Simulation summary

a-InGaZnO4 (low density, 4.75 g/cc), Zn atom (bonded to 4 O; 3.31 Å from the defect) at interstitial H (charge -1; as H on metal; nearest metals Ga at 1.6 Å, In at 2.3 Å, Zn at 2.7 Å, Ga at 3.0 Å and Ga at 3.0 Å) by LAK on r²SCAN geometries (remark: such values missed their lab check; a learned potential made the glass; usually not the lowest form at this charge; includes a lasting rearrangement of the glass; the sign means little, as η is near 1) -> ⁶⁷Zn quadrupolar coupling constant C_Q -13.2 MHz